formula, functional, Stark shift of the gap [meV], gate voltage [V], capacitance-equivalent thickness [nm]
"H–Si1Ge2Si1–H slab (ε = +0.5%, n_e = 4×10¹² cm⁻²)", "Quantum ESPRESSO (PBE, charged gate)", -61, 1.36, 1.84